We ran B2GP-PLYP-D3(BJ)//ωB97X-D3(BJ) on the gas-phase atomization of NbH to Nb + H (remark: not checked against measurements) and found that its bond cleavage energy at 0 K is 2.66 eV.
When gaseous Zn(OH)(Me-amd)⁺ (doublet, cation of: (N,N'-dimethylacetamidinato)(hydroxo)zinc) is calculated with ωB97X-D3(BJ), the Hirshfeld charge on Zn is 0.64 e, the Hirshfeld charge on the hydroxyl group is -0.27 e, the Hirshfeld charge on the N,N'-dimethylacetamidinato ligand is 0.64 e, the Hirshfeld atomic spin population of zinc is 0.01, the Hirshfeld N$_α$ − N$_β$ for the hydroxo ligand is 0.00 and the Hirshfeld spin population on the N,N'-dimethylacetamidinato ligand is 0.99.
We ran HSE06 on r²SCAN geometries on an O atom (bonded to 3 Ga; 3.01 Å from the defect) at an O vacancy holding one H (charge -1; as H on metal; the missing O was bonded to 3 Ga; nearest metals Ga at 1.5 Å, Ga at 1.7 Å, Ga at 1.9 Å, Ga at 3.3 Å and Ga at 3.5 Å) in non-crystalline Ga-Zn oxide of metal composition Ga:Zn = 5:1 (remark: such values missed their lab check; a learned potential made the glass; metals trap two of the electrons, and in HSE06 such forms are almost never as stable as charge +1) and found that its ¹⁷O quadrupolar coupling constant C_Q is 5.71 MHz.
We ran PBEsol ΔSCF on r²SCAN+rVV10 geometries on an F atom (bonded to Ti of the surface) of reacted WF6 (split into F4W (on Si and Ti), F (on Si and Ti) and F (on Ti)) on clean (001)-oriented C54 TiSi$_2$ surface (surface coverage 0.64 nm⁻²) (remark: its lab check passed, but had no case like this; the thin slab distorts; the surface is metastable, as it has a lower form; other products may be lower) and found that its binding energy of the F 1s photoemission line (zero at the Fermi level, calibrated using one measured line) is 683.75 eV.
We ran PBEsol on wurtzite AlN with Zn on 12.5% of the cation sites and compensating vacancies on 4.17% of the N sites (stress-free, one quasi-random Al42Zn6N46 cell) (remark: not checked against measurements) and found that its a is 3.139 Å and its unit-cell edge c is 5.027 Å.
We ran rev-vdW-DF2//r²SCAN+rVV10 on the reaction HfI4 → HfI3* + I* on amorphous WO$_3$ slab with a surface OH density of 4.1 per nm², modeling the native oxide on tungsten (surface cell area 1.46 nm²) (remark: not checked against measurements; one patch of a glass that a learned potential made) and found that its reaction energy from the separated reactants to the adsorbed products is -1.04 eV.
When AlEt3 adsorbed on bare Ge(100), with buckled dimers (p(2×2)) (coverage 0.78 per nm², reacted: split into AlC4H10 (on Ge) and C2H5 (on Ge), 1 Al-C bond opened) is calculated with HSE06-D3//r²SCAN+rVV10 (remark: the same calculation in r2SCAN+rVV10 missed its lab check; counts from the monomer, though the vapour can be largely dimers; other products may be lower), the energy change on reactive adsorption of the gas-phase molecule (negative if exothermic) is -2.49 eV.
When the gas-phase reaction ZnMe(NEt2) → ZnMe(NHEt) + C2H4 is calculated with PBE0-D3(BJ) (remark: not checked against measurements), the ΔH$_{rxn}$ at 298 K is 95.9 kJ mol⁻¹ and the entropy change of the reaction at 298 K and 1 bar is 174 J/(mol K).